{"compound": "monoclinic Bi3 Mo2 O12 Y1", "space_group": "C2/c", "method": "r2SCAN shifted to the HSE06 gap", "direct optical absorption onset E_onset at 1 μm⁻¹ [eV]": 3.99, "computed absorption threshold measured from the band-gap energy [eV]": 0.06, "direct optical absorption onset E_onset at 10 μm⁻¹ [eV]": 4.05, "direct optical absorption coefficient α at λ = 589 nm [per μm]": 0.00, "ideal solar conversion efficiency of a 0.5 micron thick PV cell without phonon-assisted absorption [%]": 0.0}
{"compound": "CaAcRhZn", "space_group": "Amm2", "method": "r2SCAN", "spectral width of the hyperbolic regime [eV]": 0.00, "avg. Im ε_inter for λ from 800 to 2500 nm": 37}